Simulation summary

## K2Li2NpO4 (potassium lithium neptunium oxide) [#12]
r2SCAN+U results
calculated least direct gap: 2.19 eV
calculated band gap with spin-orbit coupling: 2.02 eV

## Cs3CaCu2F9 (cesium calcium copper fluoride) [#164]
DFT-HSE06 results
calculated least direct gap: 3.42 eV